First-principles data

## beta-tantalum heminitride, nitrogen-site bromine (site 1 of 2), 1-in-9 replacement
HSE results
substitutional energy: 9.4 eV

## Sr2Ag4ZnSn3 (space group C222), strontium-site lanthanum, 1-in-6 replacement
PET-OMat-S (machine-learned potential) results
substitutional energy: -0.5 eV

## InGaAsSb (space group P-4m2), arsenic-site phosphorus (next to 4 Ga), 1-in-8 replacement
PET-OMAD-S (machine-learned potential) results
substitutional energy: 0.0 eV

## Zr2TiSi2 (space group P4/mbm), titanium-site scandium, 1-in-6 replacement
HSE results
substitutional energy: 0.1 eV

## Ba5Al5Sn (space group P-6m2), tin-site bismuth, 1-in-4 replacement
WC results
remark: doubtful: it includes the strain energy of another functional's geometry
substitutional energy: -0.7 eV

## β-copper tetraborate, boron-site germanium (site 2 of 2), 1-in-16 replacement
r²SCAN results
substitutional energy: 4.0 eV

## TiPd6In (space group P4/mmm), titanium-site manganese, 1-in-4 replacement
MACE-MPA-0 (machine-learned potential) results
substitutional energy: 1.8 eV

## Cu2HgSnTe4 (space group I-42m), Na substituting for Hg, 1 in 4
GAM results
remark: doubtful: it includes the strain energy of another functional's geometry
substitutional energy: -0.8 eV

## I (space group C2), Cl substituting for I (site 3 of 4), 1 in 24
HSE06+D3(BJ) results
remark: doubtful: it includes the strain energy of another functional's geometry
substitutional energy: 0.1 eV

## Cu2NiZnTe4 (space group I-42m), tellurium-site selenium, 1-in-16 replacement
MS0 results
remark: doubtful: it includes the strain energy of another functional's geometry
substitutional energy: -0.2 eV

## V5Mn6Ga (space group C2/m), Ta substituting for V (site 2 of 3), 1 in 10
r²SCAN results
remark: doubtful
substitutional energy: 0.9 eV

## Sr2ZrGeO6 (space group Fm-3m), germanium-site aluminum, 1-in-4 replacement
r2SCAN+D3(BJ)-ATM results
substitutional energy: -1.5 eV